Simulation summary

Compound  System  Functional  Remark  Initial-state O 1s core-level shift (CLS) from the mean O binding energy in the defect-free film [eV]  Change in the atom's initial-state O 1s binding energy on introducing the defect [eV]
non-crystalline Ga-Zn oxide of metal composition Ga:Zn = 5:1  O atom (bonded to 2 Ga and 1 Zn; 3.76 Å from the defect) at an O vacancy (charge 0; the missing O was bonded to 3 Ga; nearest metals Ga at 1.5 Å, Ga at 1.6 Å, Ga at 2.8 Å, Ga at 3.1 Å and Ga at 3.7 Å)  r2SCAN meta-GGA  not checked against measurements; a learned potential made the glass; with the core hole its sign may differ  -0.20  -0.10